tetragonal Be₁₂Fe (space group I4/mmm), neutral iron-on-beryllium antisite defect (12-fold site), cell size N_atoms = 52; r2SCAN meta-GGA; electronic DOS in a window of about ±0.4 eV centered on the Fermi energy: 0.220 states/eV per atom; spin polarization near the Fermi level: -31.99 %; total magnetic moment per cell: 7.594 μ_B; highest spin magnetic moment among all atomic sites: 2.367 μ_B
monoclinic TaNb₂MoGe₈ (space group Pm), gallium on the germanium site (site 1 of 8), 1 out of 16; DFT (PBEsol); electronic DOS in a window of about ±0.4 eV centered on the Fermi energy: 0.524 states/eV per atom